Compound & Symmetry & Case & Functional & Computed smallest direct gap [eV] \\
\hline
LaCaPTe & R3m & - & HSE06+SOC & 1.946 \\
InGa4P2As3 & Imm2 & - & DFT-PBEsol & 0.457 \\
NaAg2AlF6 & Fm-3m & - & MS-B86bl & 2.914 \\
InMnSi & Pnma & cell parameters taken from MnAlSi & hybrid DFT (HSE06) & 1.751 \\
PbRbIBr$_{2}$ & Cmc2$_{1}$ & - & PBE0 & 4.271 \\
C$_{2}$H$_{6}$Cl$_{5}$SeTa & Cmc2$_{1}$ & - & HSE06+D3(BJ) & 3.245 \\
AlSiO$_{3}$ & P-31m & +1% isotropic strain within the (0001) plane & GW (G0W0 from r2SCAN) & 8.414 \\
ZnCd$_{2}$MgTe$_{4}$ & Pmm2 & - & hybrid DFT (HSE06) & 2.008 \\